formula; symmetry; case; functional; remark; isotropic ¹³C hyperfine coupling a [MHz]; axial ¹³C hyperfine coupling b (A∥ = a + 2b) [MHz]
4H-SiC; P63mc; As on Si's site next to interstitial H, 4H polytype, charge +1, spin 1/2, on the quasi-cubic site of Si, about Cs symmetry, nucleus: C with 1 H at 1.13 Å and 3 Si at 1.87 to 1.88 Å, 2.38 Å from the atom with the most spin; r2SCAN on HSE06 geometries; "this charge is never the stable one; in a test radical the isotropic part was over 25% off the all-electron value"; 185; 1.18